| compound | space group | system | theory | remark | result |
|---|---|---|---|---|---|
| Li2O | Pnma, no. 62 | holes | r2SCAN+SOC | - | thermopower at 900 K for a doping level of 1e+18 cm⁻³ 850 μV/K; thermopower at 900 K for a doping level of 1e+19 cm⁻³ 652 μV/K; thermopower at 900 K for a doping level of 1e+20 cm⁻³ 454 μV/K; thermopower at 900 K for a doping level of 1e+21 cm⁻³ 262 μV/K |
| maslovite (BiPtTe) | - | - | DFT-r2SCAN | - | electrical resistivity at 300 K 35 micro-ohm cm |
| La2OSe2 | P21/c | at 600 K | DFT-r2SCAN | - | κ_lat (a axis) 1.1 W m-1 K-1; lattice thermal conductivity along the b axis 1.4 W m-1 K-1; κ_lat (c axis) 1.3 W m-1 K-1 |
| Li3SmBi2 | P-3m1, no. 164 | n-type carriers | r2SCAN+SOC | The undoped crystal's own electrons and holes change the coefficient by 10 μV/K or more up to 10²¹ per cm³ at 300 K, up to 10²¹ at 600 K and up to 10²¹ at 900 K, and the second set's often at heavier doping and lower temperature too. Those values hang on the overlap, and on giving electrons and holes the same relaxation time. r2SCAN can close a real gap. In the DFT code and without spin-orbit coupling, HSE06 gives these bands no gap | thermopower at 600 K for a doping level of 1e+18 cm⁻³ -22 μV/K; thermopower at 600 K for a doping level of 1e+19 cm⁻³ -23 μV/K; thermopower at 600 K for a doping level of 1e+20 cm⁻³ -31 μV/K; thermopower at 600 K for a doping level of 1e+21 cm⁻³ -59 μV/K |
| GeRuS | Pmn21 | at 600 K | DFT-r2SCAN | - | phonon frequency below which 50% of the heat is carried 92 cm^-1; phonon frequency below which 90% of the heat is carried 184 cm^-1 |
| Y2AgAuO4 | P-6m2, no. 187 | holes | r2SCAN+SOC | - | thermopower at 900 K for a doping level of 1e+18 cm⁻³ 786 μV/K; thermopower at 900 K for a doping level of 1e+19 cm⁻³ 588 μV/K; thermopower at 900 K for a doping level of 1e+20 cm⁻³ 389 μV/K; thermopower at 900 K for a doping level of 1e+21 cm⁻³ 185 μV/K |
| Ti4GeN3 | P63/mmc, no. 194 | - | DFT-r2SCAN | - | enthalpy of formation -1.6 eV atom⁻¹ |
| W | Pm-3n | - | PBEsol+SOC | - | superconducting transition temperature for μ* = 0.10 0.00 K; superconducting transition temperature for μ* = 0.16 0.00 K |
| CaNi2Si | P63/mmc, no. 194 | - | DFT-r2SCAN | - | temperature coefficient of resistivity at room temperature 0.37 % per K; specific electrical resistance at 77 K 1.6 micro-ohm cm; lowest 8 nm nanowire resistivity among the three axes at room temperature 15 micro-ohm cm; current-weighted electron mean free path at room temperature 9.1 nm; Drude momentum relaxation time at room temperature 13 fs; κe (Wiedemann–Franz, 300 K) 62 W m-1 K-1 |
| Rb3Nb(O2)4 | I-42m, no. 121 | - | DFT-r2SCAN | - | max. phonon frequency 911 cm^-1; phonon band centre 310 cm^-1; Debye temperature from the mean phonon frequency 594 K; maximum phonon gap width Δω_max 269 cm^-1; zero-point vibrational energy (ZPVE) 57.6 meV atom⁻¹; specific heat capacity at constant volume cV (T = 298 K) 0.501 J/(g K) |
| Cs2TlFeO4 | I-4, no. 82 | - | r2SCAN+U | has imaginary modes; without LO-TO splitting | highest phonon wavenumber at q = 0 (without LO–TO splitting) 647 cm^-1 |
| Co2Al9 | P21/c | - | DFT-r2SCAN | - | Drude plasma energy 3.2 eV; rms Fermi velocity √⟨v_F²⟩ 0.48 ×10⁶ m/s; density of states at the Fermi level for both spins 0.25 per eV per atom; Eliashberg coupling constant λ 0.27; electron-phonon coupling parameter for transport 0.27; phonon energy ħω where cumulative λtr(ω) reaches λtr/2 28 meV |